{"formula": "ZnK2Si2O6", "sg": "C2221, No. 20", "case": "P_O center (site 4 of 4), 1/24 substitution", "xc": "GGA-PBEsol", "substitutional energy [eV]": 5.75}